La$_{2}$Rh$_{4}$Sb$_{3}$Zr in No. 115, neutral vacant Rh site (site 1 of 3), 30-atom supercell, referenced to the pure elements by SevenNet-0 (machine-learned potential) → energy of formation 0.7 eV